Computed values

crystal, case, theory, remark, principal ¹¹⁵In hyperfine value (smallest in size) [MHz], principal ¹¹⁵In hyperfine value (middle in size) [MHz], principal ¹¹⁵In hyperfine value (largest in size) [MHz]
c-In₂O₃, "vacancy–N complex (V_In–N_O), charge 0, spin 1, on the In site with 6 O at a mean 2.19 Å, about C1 symmetry, nucleus: In with 5 O at 2.09 to 2.18 Å, 3.47 Å from the atom with the most spin", HSE06, the isotropic part lacks core polarization, 6.53, 7.22, 15.6